3C-silicon carbide, substitutional Y impurity at the Si site (YSi), charge +1, 2 unpaired electrons, no free-carrier scattering / HSE06 (partly with r²SCAN force constants) + T-matrix and Boltzmann transport (remark: the same calculation in r2SCAN missed its lab check on dopants that give free carriers; the defect's scattering is probably a little low; leaves out scattering by the defect's spin or reorientation; may not be converged in the phonon mesh; from a small supercell, whose images affect the defect strongly) / defect density threshold for 10% suppression of κ_ph at T = 300 K: 1.6e+18 per cm³ / defect density threshold for 50% suppression of κ_ph at T = 300 K: 3.4e+19 per cm³
ZnSe (zinc selenide), substitutional As impurity at the Zn site (AsZn), charge +1, no free-carrier scattering / PBEsol (partly with r²SCAN force constants) + T-matrix and Boltzmann transport (remark: the same calculation in r2SCAN missed its lab check on dopants that give free carriers; the defect's scattering is probably a little low; from a small supercell, whose images affect the defect strongly) / defect density threshold for 10% suppression of κ_ph at T = 300 K: 1e+19 per cm³ / defect density threshold for 50% suppression of κ_ph at T = 300 K: 2e+20 per cm³